First-principles data

1. O₆Ti₂W [P3̄1m]: r²SCAN lattice constant a 4.988 Å, lattice constant c 4.400 Å, density 6.579 g/cm³, mean distance to the nearest neighbour 1.987 Å